Computed values

| compound | system | theory | remark | E$_{th}$ (thermochemical, 0 K) [eV] |
|---|---|---|---|---|
| gas-phase dissociative electron attachment e⁻ + Pd(OH)(hfac) → Pd(hfac) + OH⁻ | hfac: hexafluoroacetylacetonato | ωB97M-V//ωB97X-D3(BJ) | not checked against measurements | 0.53 |
| gas-phase ion-pair formation e⁻ + NbO(OH)(OiPr)2 → Nb(OH)(OiPr)2⁺ + O⁻ + e⁻ | - | ωB97M-V//ωB97X-D3(BJ) | not checked against measurements | 11.85 |
| the gas-phase dissociative ionization e⁻ + GaMe2(iPr-amd) → GaMe(iPr-amd) + CH3⁺ + 2 e⁻ | iPr-amd: N,N'-diisopropylacetamidinato | ωB97M-V//ωB97X-D3(BJ) | not checked against measurements | 13.10 |
| gas-phase dissociative ionization e⁻ + YCp2(SH) → YCp(SH) + Cp⁺ + 2 e⁻ | - | ωB97M-V//ωB97X-D3(BJ) | not checked against measurements | 13.05 |
| gas-phase dissociative ionization e⁻ + GeCl2(OMe2) → GeCl2⁺ + Me2O + 2 e⁻ | - | CCSD(T)//ωB97X-D3(BJ) | not checked against measurements | 10.86 |
| gas-phase dissociative ionization e⁻ + Si(CH2tBu)Cl3 → Si(CH2tBu)Cl2 + Cl⁺ + 2 e⁻ | - | CCSD(T)//ωB97X-D3(BJ) | not checked against measurements | 17.65 |
| gas-phase dissociative ionization e⁻ + LaPhCl2 → LaPhCl⁺ + Cl + 2 e⁻ | - | r2SCAN-D4//ωB97X-D3(BJ) | not checked against measurements | 10.56 |
| the gas-phase dissociative electron attachment e⁻ + Mo(CO)(PMe3) → Mo(PMe3)⁻ (as loosely held pieces) + CO | - | B2GP-PLYP-D3(BJ)//ωB97X-D3(BJ) | not checked against measurements; spin-contaminated | 1.71 |
| gas-phase dissociative electron attachment e⁻ + BMe2(CH2Ph) → BMe(CH2Ph) + CH3⁻ | - | ωB97M-V//ωB97X-D3(BJ) | not checked against measurements | 4.47 |
| gas-phase ion-pair formation e⁻ + Ga(NH2)(NHtBu)2 → Ga(NH2)(NHtBu)⁻ + NHtBu⁺ (rearranged) + e⁻ | - | PBE0-D3(BJ)//ωB97X-D3(BJ) | not checked against measurements | 6.89 |
| the gas-phase ion-pair formation e⁻ + Sb(tBu)Cl2 → Sb(tBu)Cl⁺ + Cl⁻ + e⁻ | - | r2SCAN-D4//ωB97X-D3(BJ) | not checked against measurements | 7.54 |
| the gas-phase dissociative electron attachment e⁻ + ZrPh(OMe)3 → ZrPh(OMe)2⁻ + OCH3 | - | PBE0-D3(BJ)//ωB97X-D3(BJ) | not checked against measurements; a ground state's spin is unsure | 4.49 |